Simulation summary

Compound & Symmetry & Functional & Formation enthalpy [eV per atom] \\
\hline
Y4Bi8Ta3WO28 & P2/m & DFT (r2SCAN) & -2.40 \\
orthorhombic Au1 Ba2 Zn3 & Fmmm, #69 & DFT (r2SCAN) & -0.40 \\
AlGe & Pnnm & DFT (r2SCAN) & 0.04 \\
monoclinic O8 Sr1 V3 & C2/m, #12 & hybrid DFT (HSE06) & -2.67 \\
alpha-Y2TiO5 & - & DFT (r2SCAN) & -3.74 \\
orthorhombic Pt2 Sc1 Si1 & Pnma, #62 & DFT (r2SCAN) & -1.20 \\
rhombohedral As1 Ni16 O48 Sn15 & R3, #146 & r2SCAN+U & -1.59 \\
orthorhombic Ru1 Sn2 Y1 & Cmcm, #63 & DFT (r2SCAN) & -0.56 \\
trigonal Hf36 P17 Rh1 Sn18 & P-3m1, #164 & DFT (r2SCAN) & -0.85 \\
monoclinic Ca1 Ce3 Se4 & C2/m, #12 & r2SCAN+rVV10 & -2.16 \\
KY4Cu3W8O32 & C2 & hybrid DFT (HSE06) & -2.35 \\
tetragonal ordered Mg0.25Zn0.75Se & I-42m, #121 & HSEsol & -0.99 \\